| crystal | system | method | remark | result |
|---|---|---|---|---|
| hydroxylated monoclinic HfO2(-111), with 2.3 terminal OH and 2.3 bridging OH per nm² | bis(ethylcyclopentadienyl)ruthenium adsorbed on a full inhibitor layer of (dimethylamino)trimethylsilane (bound by SiMe3(NMe2) + H* → SiC3H9* + C2H7N; 3.1 per nm²), less one molecule per cell,, 1.31 nm² cell, gas at 10 Pa | transition-state theory on ωB97M-V//r²SCAN+rVV10 | not checked against measurements; the reference layer relaxed to a lower form; with estimated vibrations | log10 θ_eq of the intact molecule at 250 °C, neglecting reactions -6.4 |
| clean tungsten (110) surface | tricarbonyl(cycloheptatriene)molybdenum adsorbed on a full inhibitor layer of aniline (bound by aniline → C6H6N* + ½ H2; 2.7 per nm²), less one molecule per cell,, at a gas pressure of 10 Pa, in a 1.48 nm² simulation cell | transition-state theory on rev-vdW-DF2//r²SCAN+rVV10 | not checked against measurements; with estimated vibrations | log10 θ_eq of the intact molecule at 250 °C, neglecting reactions -4.7 |
| amorphous SiO2 with 4.1 OH per nm², carrying the product of O-H* + WCl5 → O-WCl4* + HCl | H2 adsorbed, 1.45 nm² cell, gas at 10 Pa | transition-state theory on rev-vdW-DF2//r²SCAN+rVV10 | not checked against measurements; one patch of a glass that a learned potential made; the precursor's own reaction is doubtful; the slab has a lower form | log10 θ_eq of the intact molecule at 250 °C, neglecting reactions -7.5 |
| bare TiN(100) | MoCl5 adsorbed on a full inhibitor layer of 1,2-ethanedithiol (bound by ethanedithiol → C2H5S2* + ½ H2; 3.4 per nm²), 1.78 nm² cell, gas at 10 Pa | transition-state theory on r²SCAN+rVV10 | not checked against measurements; it binds more strongly between the inhibitors; its electronic state is in doubt; the adsorbed precursor is ionized, so this holds only at about one per cell; the reference layer relaxed to a lower form; with estimated vibrations | log10 θ_eq of the intact molecule at 400 °C, neglecting reactions 0.0 |
| clean copper (111) surface | tricarbonyl(trimethylenemethane)ruthenium adsorbed on a full inhibitor layer of thiophene (bound by thiophene → C4H3S* + ½ H2; 4.7 per nm²), less one molecule per cell,, at a gas pressure of 10 Pa, in a 1.48 nm² simulation cell | transition-state theory on rev-vdW-DF2//r²SCAN+rVV10 | not checked against measurements; the inhibitors move aside, over an unknown barrier; with estimated vibrations | log10 θ_eq of the intact molecule at 250 °C, neglecting reactions -9.0 |
| clean ruthenium (0001) surface | HfCl4 adsorbed on a full inhibitor layer of imidazole (bound by imidazole → C3H3N2* + ½ H2; 4.4 per nm²), at a gas pressure of 10 Pa, in a 1.57 nm² simulation cell | transition-state theory on r²SCAN+rVV10 | not checked against measurements; with estimated vibrations | log10 θ_eq of the intact molecule at 250 °C, neglecting reactions 0.0 |